Computed values

r²SCAN+U gives NiCrO(PO4) (No. 15) a current spin polarization along the optimal direction of 0.0 %, a largest altermagnetic band splitting of 0.00 eV, a mean altermagnetic band splitting of 0.000 eV and a stabilization energy of the best altermagnetic state over the best non-altermagnetic state of -2.8 meV per magnetic atom.